## tetragonal SnPb4Se5 (I4/mmm, no. 139), [001] axis strained by +1.6%, remaining dimensions unchanged
PET-OMAD-S (machine-learned potential) results
elastic strain energy: 2.577 meV atom⁻¹
uniaxial tensile stress (negative in compression): 1.790 GPa

## rhombohedral GaInPAs (R3m, no. 160), (0001) biaxial strain, ε = +0.75%
GFN1-xTB (tight binding) results
elastic strain energy: 0.972 meV atom⁻¹
average of the two in-plane principal stresses (tension taken as positive): 0.845 GPa

## tetragonal NbTaO4 (P-42_1m, no. 113), shear strain of +0.75% between the [001] and [100] directions
MACE-MPA-0 (machine-learned potential) results
elastic strain energy: 0.149 meV atom⁻¹
shearing stress (τ): 0.519 GPa

## monoclinic BaNCSCl (P2_1/m, no. 11), [010] axis strained by +3%, remaining dimensions unchanged
PET-OMat-S+D3(BJ) (machine-learned potential) results
elastic strain energy: 2.660 meV atom⁻¹
uniaxial tensile stress (negative in compression): 1.209 GPa

## zinc-blende InP, -0.75% axial strain in the [110] direction
PET-MAD-S 1.6 (machine-learned potential) results
elastic strain energy: 0.475 meV atom⁻¹
uniaxial tensile stress (negative in compression): -0.707 GPa

## monoclinic SiGe5N8 (Pm, no. 6), -0.75% axial strain in the [001] direction
DFT (PBEsol) results
elastic strain energy: 0.497 meV atom⁻¹
uniaxial tensile stress (negative in compression): -1.649 GPa

## elpasolite LaLiCs2Cl6, shear strain of +2.25% between the [001] and [110] directions
vdW-DF-cx results
elastic strain energy: 0.536 meV atom⁻¹
shearing stress (τ): 0.250 GPa

## tetragonal Ni2CoSi6 (I4/mmm, no. 139), shear strain of +6.75% between the [001] and [100] directions
GFN1-xTB (tight binding) results
remark: doubtful: this method may have relaxed the cell to another structure than the given one
elastic strain energy: 5.360 meV atom⁻¹
shearing stress (τ): 2.709 GPa

## Mn6IrPd (P-6m2), +1.6% uniaxial strain along [0001], other dimensions held
PET-OMAD-S (machine-learned potential) results
elastic strain energy: 4.480 meV atom⁻¹
uniaxial tensile stress (negative in compression): 7.816 GPa

## In2NAs (R3m), +1.6% biaxial strain in the (0001) plane
MACE-MPA-0 (machine-learned potential) results
elastic strain energy: 4.111 meV atom⁻¹
average of the two in-plane principal stresses (tension taken as positive): 1.818 GPa

## Be5ZnO6 (Cm), +1% biaxial strain in the (001) plane
SevenNet-0+D3(BJ) (machine-learned potential) results
elastic strain energy: 1.992 meV atom⁻¹
average of the two in-plane principal stresses (tension taken as positive): 4.111 GPa

## monoclinic La4B2N5 (C2/m, no. 12), -0.8% axial strain in the [100] direction
CHGNet 0.3.0 (machine-learned potential) results
elastic strain energy: 0.207 meV atom⁻¹
uniaxial tensile stress (negative in compression): -0.546 GPa

## fcc Cu, -0.8% axial strain in the [110] direction
EAM (force field) results
elastic strain energy: 0.313 meV atom⁻¹
uniaxial tensile stress (negative in compression): -1.080 GPa

## monoclinic ZnCd2SSe2 (Cm, no. 8), (100) biaxial strain, ε = +2%
r2SCAN meta-GGA results
elastic strain energy: 4.506 meV atom⁻¹
average of the two in-plane principal stresses (tension taken as positive): 1.486 GPa

## trigonal ZnCd5S3Se3 (P3m1, no. 156), biaxially strained by +1% in the (0001) plane, cell otherwise fixed
r2SCAN meta-GGA results
elastic strain energy: 1.529 meV atom⁻¹
average of the two in-plane principal stresses (tension taken as positive): 1.180 GPa

## hexagonal WS2 (P6_3/mmc, no. 194), +3% axial strain in the [11-20] direction
PBE0 results
remark: doubtful: it includes the strain energy of another functional's geometry
elastic strain energy: 13.12 meV atom⁻¹

## W3Mo5 (C2), +1.2% biaxial strain in the (001) plane
DFT (PBEsol) results
remark: doubtful
elastic strain energy: 6.332 meV atom⁻¹

## monoclinic Ti2GeSi3 (C2, no. 5), shear strain of +2.25% between the [100] and [010] directions
SevenNet-0 (machine-learned potential) results
elastic strain energy: 1.204 meV atom⁻¹
shearing stress (τ): 1.169 GPa

## IrCo5 (Amm2), +2% biaxial strain in the (100) plane, other dimensions held
SevenNet-l3i5 (machine-learned potential) results
elastic strain energy: 12.43 meV atom⁻¹
average of the two in-plane principal stresses (tension taken as positive): 8.015 GPa

## rhombohedral Ca3AsPO8 (R3m, no. 160), +2% axial strain in the [11-20] direction
DFT (PBEsol) results
elastic strain energy: 1.045 meV atom⁻¹
uniaxial tensile stress (negative in compression): 1.875 GPa

## tetragonal CuO (P4_2/mmc, no. 131), -2% axial strain in the [110] direction
PET-MAD-S 1.6 (machine-learned potential) results
elastic strain energy: 0.047 meV atom⁻¹
uniaxial tensile stress (negative in compression): -0.148 GPa

## orthorhombic Ga3PSb2 (Imm2, no. 44), (010) biaxial strain, ε = -1.2%
DFT (PBEsol) results
elastic strain energy: 3.207 meV atom⁻¹
average of the two in-plane principal stresses (tension taken as positive): -1.599 GPa

## orthorhombic Mo2W3N5 (Amm2, no. 38), (100) biaxial strain, ε = +1.6%
DFT (PBEsol) results
remark: doubtful
elastic strain energy: 10.25 meV atom⁻¹

## rhombohedral CSi3 (R3m, no. 160), (0001) biaxial strain, ε = -1.2%
MEAM (force field) results
elastic strain energy: 3.398 meV atom⁻¹
average of the two in-plane principal stresses (tension taken as positive): -3.020 GPa